Q: What does PBEsol give for a neutral H interstitial in TiMo8 (I4/mmm) (27-atom cell, Ti-rich)?
A: The E_form is 0.0 eV.